1. isolated Ru adatom on Ta(110) whose top layer contains In at a fraction of 1/4: r2SCAN+rVV10 (remark: not checked against measurements; the added element's arrangement is assumed) hopping diffusion barrier in the easiest direction 1.892 eV, barrier for exchange with a surface atom 1.553 eV
2. amorphous multicomponent oxide with In, Ga and Zn cations in a mole ratio of 1:1:4, Zn atom (neighbours O at 1.88, 2.01 and 2.02 Å; H at 1.63 Å; nearest metal Zn at 2.72 Å; 1.63 Å from the defect) at an O vacancy holding one H (charge -1; as H on metal; the missing O was bonded to 1 Ga and 2 Zn; nearest metals Zn at 1.6 Å, Zn at 1.7 Å, Zn at 2.1 Å, Zn at 2.2 Å and Zn at 3.3 Å): r²SCAN (remark: such values missed their lab check; a learned potential made the glass; it may ionize in a larger cell; metals trap two of the electrons, and in HSE06 such forms are almost never as stable as charge +1; includes a lasting rearrangement of the glass) quadrupole coupling C_Q of ⁶⁷Zn 17.8 MHz, field-gradient asymmetry η 0.83
3. amorphous Cu80O20, melt-quenched, atoms at rest: LDA + Kubo-Greenwood on PBEsol geometries (remark: the same calculation in r2SCAN missed its lab check on glasses; a learned potential made the glass) residual resistivity 264 μΩ cm
4. interstitial O in amorphous In-Ga-O with an In/Ga atomic ratio of 1/2, peroxo site, q = 0 geometry: d(O–Ga) = 1.95 Å, d(O–In) = 2.20 Å, d(O′–Ga) = 2.02 Å, d(O′–In) = 2.17 Å: r²SCAN (remark: a learned potential made the glass; not checked against measurements, and a related check on crystals missed; a single hole may be bound too weakly; one site in one model) transition level below conduction band (0/-1) 0.78 eV, transition level below conduction band (-1/-2) 0.92 eV, transition level above valence band (0/-1) 1.04 eV, transition level above valence band (-1/-2) 0.91 eV
5. ring-C6 adsorbed on Mo(321), ring-C6: a ring of bare carbon atoms: RPBE//rev-vdW-DF2 (remark: the same calculation in rev-vdW-DF2 missed its lab check) formation energy (against CH4(g) and H2(g)) 10.23 eV
6. N-doped amorphous In-Ga-O (one N_O, In:Ga = 1:5), relative to half a molecule each of N2 and O2, electron chemical potential at the CBM, O site originally bonded to Ga at 1.85, 1.90 and 1.91 Å: DD-PBE0 (remark: a learned potential made the glass; not checked against measurements, and a related check on crystals missed; one site in one model) formation energy (charge +1) 6.32 eV, formation energy (charge -1) 2.03 eV
7. alpha-quartz SiO2 (space group P3221), interstitial N, charge 0, spin 1/2, about C1 symmetry, nucleus: Si with 4 O at 1.61 Å, 3.73 Å from the atom with the most spin: HSE (remark: the isotropic part lacks core polarization) principal ²⁹Si hyperfine value (smallest in size) -0.64 MHz, principal ²⁹Si hyperfine value (middle in size) -0.79 MHz, principal ²⁹Si hyperfine value (largest in size) -1.52 MHz
8. amorphous Si3N4, surface groups: 4.3 NH2/nm² + 4.3 NH/nm², reaction RuO4 → RuO4* (in which the surface's Si-N bond parts) at a full inhibitor layer of benzotriazole (bound by benzotriazole + NH2* → C6H4N3* + NH3; 3.4 per nm²), cell footprint 1.16 nm², gas pressure set to 10 Pa: transition-state theory on rev-vdW-DF2//r2SCAN+rVV10 (remark: not checked against measurements; a structure isn't fully relaxed; from a constrained structure, not a true saddle; its edge-sharing tetrahedra may be unusually reactive; one patch of a glass that a learned potential made; the slab has a lower form; with estimated vibrations) log10 of the rate constant of the reaction from the adsorbed state in s⁻¹ (250 °C) -21.2
9. clean (110) surface of tungsten, Br atom (bonded to Hf, and to W of the surface; one of 2 alike) of intact adsorbed HfBr4, surface concentration Γ = 0.88 nm⁻²: PBEsol ΔSCF on r2SCAN+rVV10 geometries (remark: not checked against measurements; at best metastable, as a reacted form is lower) core-level Br 3d5/2 binding-energy shift (relative to Br bonded to Hf in gaseous HfBr4, after adding the adsorbate-free surface's work function) -1.99 eV
10. reaction of the HF2⁻ anion with Ge(OH)3–OGe(OH)3 (model compound for GeO2) that cleaves the Ge–O linkage in water, associative pathway, 3 additional explicit waters, etchant concentration 1 mol/L: LC-ωPBE-D3(BJ)/SMD//B3LYP-D4 (remark: this method missed its lab check) Gibbs energy barrier at 25 °C (largest rise from the reactants or any minimum reached first) 27.3 kJ/mol, log10 of the Eyring rate per bond in s⁻¹ (25 °C, 1 mol/L of etchant) 8.0
11. gaseous YH(OEt)2, name: diethoxohydridoyttrium: ωB97X-D3(BJ) Hirshfeld charge on the Y atom 0.88 e, Hirshfeld charge on the lone H on the central Y -0.28 e, Hirshfeld charge on each ethoxo ligand -0.30 e
12. Ga-doped polar orthorhombic ZrO2 (Pca2₁) with Ga on 6.25% of cation sites and charge-compensating vacancies on 1.56% of O sites, (111) film, equibiaxial strain +3%, one SQS realization, cell contents Zr30Ga2O63: r2SCAN+rVV10 (remark: the polar phase is strongly distorted) effective coordination number of Ga 4.9, mean bond length of Ga 1.965 Å, effective coordination number of Zr 6.4, mean bond length of Zr 2.141 Å, effective coordination number of O 3.2, mean bond length of O 2.132 Å
13. InAs (F-43m) with Se on 3.12% of the As sites (5.6×10²⁰ cm⁻³), periodic array of neutral dopants, at the undoped r2SCAN+rVV10 lattice, no spin-orbit coupling: HSE06 on r2SCAN geometries (remark: not checked against measurements) band velocity relative to the undoped band's (corrected for the array's band folding, at the Fermi surface) 0.99, spectral weight kept by the unfolded band (at the Fermi surface) 96 %, share of the band on Se (at the Fermi surface) 1.8 %, share of the band on the replaced atom before doping (at the Fermi surface) 1.2 %
14. H-terminated Si(001)-(2×1) apart from the reaction site, with one subsurface P atom directly below the reaction site, reaction SiH2Cl2(g) → SiH2Cl* + Cl* (dissociative adsorption) at the two atoms of one dimer (bare Si and bare Si), surface supercell of 2.36 nm²: transition-state theory on RPBE//r2SCAN+rVV10 (remark: r2SCAN+rVV10 missed its lab check on barriers; a lower path may exist) log10 of the rate of crossing the barrier in s⁻¹ (from the gas at 1 Torr, per free site, 400 °C) -4.1, log10 of the rate of crossing the barrier in s⁻¹ (from the gas at 1 Torr, per free site, 600 °C) -2.8, log10 of the rate of crossing the barrier in s⁻¹ (from the gas at 1 Torr, per free site, 800 °C) -2.0, log10 of the rate of crossing the barrier in s⁻¹ (from the gas at 1 Torr, per free site, 1000 °C) -1.3
15. the gas-phase dissociation RuCpH(CO) → RuH(CO) + Cp: PBE0-D3(BJ)//ωB97X-D3(BJ) (remark: not checked against measurements) bond dissociation energy at 0 K 3.65 eV
16. gas-phase reaction TiCp(OMe)3 + NH3 → TiCp(NH2)(OMe)2 + MeOH: ωB97M-V//PBE0-D3(BJ) (remark: not checked against measurements; the barrier from the reactants' complex may be much higher) activation enthalpy at 298 K (one step, from separated reactants) 65.8 kJ/mol, Gibbs energy of activation at 298 K and 1 bar (one step, from separated reactants) 118 kJ/mol, Gibbs energy of activation at 500 K and 1 bar (one step, from separated reactants) 152 kJ/mol, Gibbs energy of activation at 700 K and 1 bar (one step, from separated reactants) 184 kJ/mol
17. GaN(10-10), with one F on each top Ga and one H on each top N: HSE06 ΔSCF on r2SCAN+rVV10 geometries (remark: its lab check passed, but had no case like this; its calibration, in a metal, may not carry over) core-level Ga 2p3/2 binding energy (interior line, about 6 Å deep, from the vacuum level, calibrated to one measured line) 1123.79 eV
18. fragmentation of surface-bound Al(N(CH3)2)(CH3) into Al(CH3) and N(CH3)2 adsorbates on the aluminum-terminated (110) facet of Al3Ti: rev-vdW-DF2 (remark: this method missed its lab check) activation barrier from the adsorbed reactant 0.78 eV
19. pseudomorphic W on bare WC(0001), ending in W, 2-layer film: r2SCAN+rVV10 work function 4.70 eV, shortest distance from the first layer to substrate W 2.73 Å, Bader charge per atom of the first layer 0.01 e, magnitude of the top layer's Hirshfeld spin moment per atom 0.00 μB, top layer's d-band centre relative to the Fermi level 0.04 eV
20. amorphous multicomponent oxide with In, Ga and Zn cations in a mole ratio of 4:1:1, In atom (neighbours O at 2.05, 2.10, 2.12, 2.14 and 2.18 Å; nearest metal Zn at 2.99 Å; 2.8 Å from the defect) at interstitial H (charge 0; as H on metal; nearest metals Zn at 2.0 Å, In at 2.2 Å, Zn at 2.6 Å, In at 2.8 Å and In at 3.1 Å): r²SCAN (remark: a learned potential made the glass; the structure isn't a minimum in HSE06; this form is never the stable one in HSE06) net s spin on the atom (in its PAW sphere) -0.002 electrons, net p spin on the atom (in its PAW sphere) -0.003 electrons, net d spin on the atom (in its PAW sphere) -0.001 electrons
21. *SiH3N(CH3)2 → *SiH2N(CH3)2 + *H on t-WSi2(112) (tetragonal phase, Si-terminated): RPBE//rev-vdW-DF2 (remark: the saddle has no imaginary mode on a rigid slab) activation barrier from the adsorbed reactant 0.39 eV, energy of the transition state relative to the gas-phase reactant 0.15 eV
22. amorphous InGaZnO4 with 6.9 OH groups/nm², C atom (in C6H15O3Si; bonded to 3 H and C; one of 3 alike) of the adsorbed product of the step O-H* + Si(OEt)4 → O-Si(OEt)3* + EtOH, surface concentration Γ = 0.86 nm⁻²: r2SCAN on r2SCAN+rVV10 geometries (remark: one small patch, and a learned potential made the glass; the surface is metastable, as it has a lower form; the product may have lower forms) Bader charge of C (ground state) 0.03 e, Bader charge of C (with the core hole, counting its charge) -1.09 e, adsorbate's gain of Bader electrons with the core hole (which overstates the charge transfer) 0.08, range of the initial-state C 1s shifts over the like atoms (highest less lowest) 0.41 eV
23. the reaction cyclo[CH2CH2CH2CH2CH2]* → cyclo[CH2CH2CH2CH2CH]* + H* on Cu(111): RPBE//rev-vdW-DF2 (remark: the reactant is unbound in this method, so this means little) activation barrier from the adsorbed reactant 1.74 eV
24. 2×1-reconstructed clean Si(001) surface at −1.5% biaxial in-plane strain, reaction Ga (second layer) + Si (top layer) → Ga (top layer) + Si (second layer) (direct exchange between the top two layers; the two bonded atoms swap places directly, with no adatom or vacancy to help), surface supercell of 2.29 nm²: HSE06-D3(BJ)//r2SCAN+rVV10 (remark: not checked against measurements; its electronic state is in doubt) activation barrier (from an intermediate) 1.22 eV, reverse barrier 1.74 eV